Calculated properties

* monoclinic ordered Hg₀.₅Cd₀.₅Te (313̄) surface in Cm, outermost layer HgCdTe₂, subsurface HgCdTe₂, from the bulk band edges: r2SCAN+rVV10 electron affinity 4.86 eV